* AlN (aluminum nitride), Mg dopant on an Al site next to an Y dopant on an Al site (Mg_{Al}–Y_{Al}), charge 0, spin 1/2, about Cs symmetry, nucleus: N with 3 Al at 1.84 to 1.86 Å and 1 Mg at 1.98 Å, 3.09 Å from the atom with the most spin, mean of 2 alike: PBEsol on HSE06 geometries ¹⁴N isotropic hyperfine coupling constant 1.13 MHz, ¹⁴N anisotropic hyperfine constant b (A∥ = a + 2b) 2.88 MHz, e²Qq/h (¹⁴N) -0.30 MHz, ∫(ρ↑ − ρ↓) dV over the atom's Voronoi cell 0.058 electrons
* wurtzite GaN (P63mc), Ca on Ga's site next to Cd on Ga's site, charge -1, spin 1/2, about Cs symmetry, nucleus: N with 4 Ga at 1.93 to 1.96 Å, 2.91 Å from the atom with the most spin, mean of 2 alike: hybrid DFT (HSE06) ¹⁴N isotropic hyperfine coupling constant 2.81 MHz, ¹⁴N anisotropic hyperfine constant b (A∥ = a + 2b) 2.19 MHz, e²Qq/h (¹⁴N) 0.29 MHz, asymmetry of the EFG tensor 0.63, ∫(ρ↑ − ρ↓) dV over the atom's Voronoi cell 0.037 electrons, local s-channel spin population (PAW-sphere projection) 0.002 electrons